Simulation summary

formula  space group  case  functional  remark  maximum stable charge state [e]
ScAl7N8  Cm  Zr on Sc's site, an ordered alloy  DD-RSH-CAM  a lower state may be missing; a further charge may be stable; this method missed its lab check  1